BaBiO2(NO3) in Cm, (010) surface by r2SCAN+rVV10 (remark: perhaps lowered by a distortion) → surface energy σ 1.26 J/m2
Ca2V3O8 in C2/m by HSE (remark: the magnetic order is undecided) → net magnetization 0.23 Bohr magnetons per atom
La(CN2)F in Cmcm, (011) surface by r²SCAN → surface energy σ 0.81 J/m2
hexagonal Al₃CaNi₂ in #191 by r²SCAN → ΔE_f -0.48 eV atom⁻¹
tetragonal RhSi₃Th in #107, (100) surface by r²SCAN → surface energy σ 1.36 J/m2
Sc2Mo3O12 in Pbcn by HSE → calculated smallest valence-to-conduction band separation at the same k-point 5.25 eV, bandgap calculated with spin–orbit coupling (SOC) 5.14 eV
monoclinic Mg₆SSe₅ in #12 by r²SCAN → density 3.98 g/cm^3, signed distance to the hull of all other phases (positive above) 18 meV atom⁻¹, energy of cohesion 3.65 eV atom⁻¹
orthorhombic Ag₅In₇Tl in #44, (011) surface by r²SCAN → surface energy σ 0.53 J/m2
monoclinic PdSe₅Tb₆ in #12, (131) surface by r²SCAN → work function Φ 2.87 eV
orthorhombic LaO₉Ta₃ in #63, (100) surface by r2SCAN+rVV10 → VBM depth below vacuum 7.50 eV
LaRhGe3 in I4mm by GGA-PBEsol → ΔE_f -0.82 eV atom⁻¹
CeZn2Al2 in I4/mmm by r²SCAN → density 5.64 g/cm^3, signed distance to the hull of all other phases (positive above) -65 meV atom⁻¹, energy of cohesion 3.29 eV atom⁻¹, Fermi-level density of states 0.35 per eV per atom
orthorhombic ordered Mg₀.₅Cd₀.₅Se in #33 by r²SCAN → atomic volume 27.5 Å³/atom
orthorhombic GaPSc₂ in #63 by r²SCAN → bulk elastic modulus 88 GPa
Cu7MnCr8O32 in P-1 by r2SCANh → ΔE_f -1.41 eV atom⁻¹
orthorhombic As₂GeK₂ in #72 by HSE → calculated band gap E_g 1.58 eV
hexagonal Ru₃W in #194, neutral v(W) center by r²SCAN → vacancy-induced change in total magnetic moment 0.00 μ_B
rhombohedral ClGdH₂ in #166 by HSE → calculated smallest valence-to-conduction band separation at the same k-point 2.87 eV
Hf2ZnAl3 in P63/mmc, (21-30) surface by r²SCAN → surface energy σ 1.87 J/m2
V4AlC3 MAX phase in P63/mmc, neutral Al vacancy, Al-rich by r²SCAN → E_f 2.54 eV
Sc2RhGa in P4/mmm by r2SCAN+rVV10 → calculated band gap E_g 0.00 eV
SnIr2O6 in P-31m, (0001) surface by r2SCAN+rVV10 → work function Φ 5.47 eV
rhombohedral NiO₂Pd in #166 by r²SCAN → atomic volume 10.7 Å³/atom
orthorhombic B₄Mn₂W in #71, (112) surface by r²SCAN → r2SCAN molecular adsorption energy of H₂ -0.44 eV